Compound & Space group & System & Theory & Result & measured \\
\hline
CrFe2P3 & No. 14 & - & r2SCAN & crystal density 5.93 g cm⁻³; energy above the lowest-energy combination of other phases 51 meV atom⁻¹; cohesive energy Ec 4.27 eV per atom; electronic DOS g(EF) 0.33 per eV per atom & - \\
Cr6C & No. 12 & - & r2SCAN & crystal density 6.67 g cm⁻³; energy above the lowest-energy combination of other phases 24 meV atom⁻¹; cohesive energy Ec 4.05 eV per atom; electronic DOS g(EF) 0.23 per eV per atom & - \\
CaCrSb & P4/nmm & - & r2SCAN+rVV10 & crystal density 4.84 g cm⁻³; energy above the lowest-energy combination of other phases 38 meV atom⁻¹; cohesive energy Ec 3.61 eV per atom & - \\
MgGa2GeO6 & No. 15 & - & r2SCAN & crystal density 5.20 g cm⁻³; cohesive energy Ec 5.04 eV per atom & - \\
Mg4Mn3Ga3 & No. 204 & - & r2SCAN & crystal density 4.44 g cm⁻³; energy above the lowest-energy combination of other phases 84 meV atom⁻¹; cohesive energy Ec 2.59 eV per atom; electronic DOS g(EF) 0.45 per eV per atom & - \\
SnOS & No. 147 & - & r2SCAN+rVV10 & crystal density 5.01 g cm⁻³; energy above the lowest-energy combination of other phases 124 meV atom⁻¹; cohesive energy Ec 4.24 eV per atom & SnOS (phase not stated): density 5.31 g/cm³ (experimental, not X-ray) \\
In2CrO3 & No. 12 & - & r2SCAN+U & crystal density 4.85 g cm⁻³; energy above the lowest-energy combination of other phases 221 meV atom⁻¹ & - \\
PtWCl6 & P2/m & - & r2SCAN+rVV10 & crystal density 5.29 g cm⁻³; energy above the lowest-energy combination of other phases 159 meV atom⁻¹; cohesive energy Ec 3.62 eV per atom & - \\
SrAg2Al & No. 62 & - & r2SCAN & crystal density 5.97 g cm⁻³; energy above the lowest-energy combination of other phases 31 meV atom⁻¹; cohesive energy Ec 3.04 eV per atom; electronic DOS g(EF) 0.31 per eV per atom & - \\
SnSF2 & No. 1 & - & r2SCAN+rVV10 & crystal density 4.33 g cm⁻³; energy above the lowest-energy combination of other phases 48 meV atom⁻¹; cohesive energy Ec 3.93 eV per atom & - \\
ZrMnP2S & No. 139 & - & r2SCAN+rVV10 & crystal density 4.92 g cm⁻³; energy above the lowest-energy combination of other phases 182 meV atom⁻¹; cohesive energy Ec 4.88 eV per atom; electronic DOS g(EF) 0.37 per eV per atom & - \\
HoFe2SiC & No. 63 & - & r2SCAN & crystal density 7.86 g cm⁻³; energy above the lowest-energy combination of other phases -18 meV atom⁻¹; electronic DOS g(EF) 0.32 per eV per atom & - \\
Mn2MoO6 & No. 2 & - & r2SCAN+U & crystal density 4.98 g cm⁻³; energy above the lowest-energy combination of other phases 15 meV atom⁻¹ & - \\
Ti2GaSi & No. 127 & without spin polarization & r2SCAN & crystal density 5.17 g cm⁻³; cohesive energy Ec 4.70 eV per atom; electronic DOS g(EF) 0.947 per eV per atom & - \\
La4CoFeTi2Ge2N6 & No. 115 & - & PBEsol & crystal density 6.80 g cm⁻³; energy above the lowest-energy combination of other phases -34 meV atom⁻¹; electronic DOS g(EF) 0.22 per eV per atom & - \\
Y3MoN5 & No. 140 & - & r2SCAN & crystal density 5.93 g cm⁻³; energy above the lowest-energy combination of other phases 115 meV atom⁻¹; cohesive energy Ec 6.03 eV per atom & - \\
SnTaO4 & P2/c & - & r2SCAN+rVV10 & crystal density 7.92 g cm⁻³; energy above the lowest-energy combination of other phases 77 meV atom⁻¹; cohesive energy Ec 6.37 eV per atom & - \\
Si2Sb3 & P-6m2 & - & r2SCAN+rVV10 & crystal density 5.41 g cm⁻³; energy above the lowest-energy combination of other phases 327 meV atom⁻¹; cohesive energy Ec 3.28 eV per atom; electronic DOS g(EF) 0.48 per eV per atom & - \\
SmBe2ScS5 & No. 8 & - & r2SCAN+rVV10 & crystal density 3.80 g cm⁻³; energy above the lowest-energy combination of other phases 42 meV atom⁻¹ & - \\
Zn2HfGeO6 & No. 14 & - & r2SCAN & crystal density 6.52 g cm⁻³; energy above the lowest-energy combination of other phases 42 meV atom⁻¹; cohesive energy Ec 5.35 eV per atom & - \\
Zn2OS & No. 33 & - & r2SCAN+rVV10 & crystal density 4.93 g cm⁻³; energy above the lowest-energy combination of other phases 47 meV atom⁻¹; cohesive energy Ec 3.60 eV per atom & - \\
K3Cu3P2 & No. 166 & - & optB86b-vdW & crystal density 3.38 g cm⁻³; energy above the lowest-energy combination of other phases -44 meV atom⁻¹ & - \\
CaMnHf2Se6 & C2/m & - & r2SCAN & crystal density 5.87 g cm⁻³; energy above the lowest-energy combination of other phases 27 meV atom⁻¹; cohesive energy Ec 4.88 eV per atom & - \\
Nb4Ge3 & P-3m1 & - & r2SCAN & crystal density 8.13 g cm⁻³; energy above the lowest-energy combination of other phases 123 meV atom⁻¹; cohesive energy Ec 5.73 eV per atom; electronic DOS g(EF) 0.52 per eV per atom & - \\